Simulation summary

Calculations on an In atom (bonded to 5 O and 1 H; to 6 O without the defect; 1.83 Å from the defect) at interstitial H (charge -1; as H on metal; nearest metals Zn at 1.6 Å, In at 1.8 Å, Zn at 3.0 Å, Ga at 3.2 Å and In at 3.3 Å) in amorphous InGaZnO4 generated with a cooling rate of 270 K/ps with r²SCAN (remark: such values missed their lab check, which had only other elements; a learned potential made the glass; usually not the lowest form at this charge; includes a lasting rearrangement of the glass) yield a ¹¹⁵In quadrupolar coupling constant C_Q of 169 MHz and a ηQ of 0.40.